First-principles data

formula	symmetry	case	theory	remark	result
(001) triclinic Pd$_7$Cu$_4$In surface	P-1	13.2 Å thick	r2SCAN	-	density of states within about 0.2 eV of the Fermi level 0.407 states/eV per atom
Sc5Ru4In	P4/mmm	-	vdW-DF2	-	density of states within about 0.2 eV of the Fermi level 0.580 states/eV per atom
(101) tetragonal ThCuPO surface	P4/nmm	10.5 Å thick	EV93	-	density of states within about 0.2 eV of the Fermi level 0.080 states/eV per atom
(001) monoclinic Zr$_2$Ti$_2$N$_3$ surface	C2/m	15.3 Å thick	r2SCAN	-	density of states within about 0.2 eV of the Fermi level 0.541 states/eV per atom
Ti3MoRu2	P4/mmm	(110) surface, 8.7 Å film	PBEsol	-	density of states within about 0.2 eV of the Fermi level 0.948 states/eV per atom
tetragonal Ti$_2$V$_2$Ir	I4/mmm	-	OFR2	-	density of states within about 0.2 eV of the Fermi level 1.003 states/eV per atom
(010) orthorhombic Al$_2$VO$_5$ surface	Cmcm	9.3 Å thick	r2SCAN+D3(BJ)-ATM	-	density of states within about 0.2 eV of the Fermi level 0.164 states/eV per atom; spin polarisation near the Fermi level 100 %; largest spin moment on one atom 1.232 μB
Ta2VW3	P4/mmm	(110) surface, 8.9 Å film	HSE12s	-	density of states within about 0.2 eV of the Fermi level 0.754 states/eV per atom
(001) tetragonal CoNi$_2$ surface	I4$_1$/amd	10.3 Å thick	r2SCAN	doubtful: the k-mesh, or the interpolation on it, may be too coarse	density of states within about 0.2 eV of the Fermi level 0.920 states/eV per atom
(110) tetragonal CoNi$_5$ surface	P4/mmm	5.2 Å thick	HSE12	doubtful: the run may have ended in a false, metastable or unconverged electronic or spin state	density of states within about 0.2 eV of the Fermi level 0.155 states/eV per atom; spin polarisation near the Fermi level 24.08 %; largest spin moment on one atom 1.856 μB
(110) cubic RuRhAlSi surface	F-43m	10.4 Å thick	LDA	-	density of states within about 0.2 eV of the Fermi level 0.370 states/eV per atom
(11-20) trigonal Ni$_2$AuInSb surface	P3m1	4.2 Å thick	LDA	doubtful	density of states within about 0.2 eV of the Fermi level 0.848 states/eV per atom
rhombohedral Sr$_2$RhZn	R3m	-	PBEsol	-	density of states within about 0.2 eV of the Fermi level 0.719 states/eV per atom; mean Fermi velocity 4.111 10⁵ m/s; shear modulus (Hill average) 10.28 GPa; Young's modulus (Hill average) 27.27 GPa; elastic constant C11 67.73 GPa; elastic constant C12 35.81 GPa
(0001) hexagonal IrZn$_2$Ge surface	P6$_3$/mmc	8.2 Å thick	HSE06	-	density of states within about 0.2 eV of the Fermi level 0.195 states/eV per atom
(110) cubic Ca$_2$PtPd surface	Fm-3m	4.9 Å thick	optB88-vdW	-	density of states within about 0.2 eV of the Fermi level 0.391 states/eV per atom
tetragonal ordered InAs$_{0.5}$Sb$_{0.5}$	P4/nmm	-	mBEEF	doubtful	density of states within about 0.2 eV of the Fermi level 0.332 states/eV per atom
(11-20) rhombohedral LaCrAs$_2$ surface	R-3m	4.0 Å thick	WC	-	density of states within about 0.2 eV of the Fermi level 0.525 states/eV per atom; spin polarisation near the Fermi level 99.77 %; largest spin moment on one atom 3.356 μB
(010) orthorhombic ordered Pt$_3$Ge$_{1.5}$Si$_{0.5}$ surface	Amm2	7.0 Å thick	BEEF-vdW	-	density of states within about 0.2 eV of the Fermi level 0.487 states/eV per atom
(100) tetragonal BaAg$_2$Zn$_2$ surface	I4/mmm	7.1 Å thick	r2SCAN+SOC	doubtful	density of states within about 0.2 eV of the Fermi level 0.401 states/eV per atom
(11-20) trigonal RhCo$_3$Ni$_2$ surface	P3m1	7.6 Å thick	HSE06	doubtful: the run may have ended in a false, metastable or unconverged electronic or spin state	density of states within about 0.2 eV of the Fermi level 0.215 states/eV per atom; spin polarisation near the Fermi level 23.48 %; largest spin moment on one atom 2.243 μB
(001) orthorhombic YIrSn surface	Pnma	4.0 Å thick	PBEsol	-	density of states within about 0.2 eV of the Fermi level 0.365 states/eV per atom
(100) tetragonal Zr$_2$PtSi$_2$ surface	P4/mbm	12.7 Å thick	r2SCAN	-	density of states within about 0.2 eV of the Fermi level 0.452 states/eV per atom
(010) orthorhombic Y$_2$Au surface	Pnma	14.7 Å thick	HISS	-	density of states within about 0.2 eV of the Fermi level 0.819 states/eV per atom
(110) tetragonal YSc$_4$Pd$_5$ surface	P4/mmm	9.4 Å thick	r2SCAN	doubtful	density of states within about 0.2 eV of the Fermi level 0.652 states/eV per atom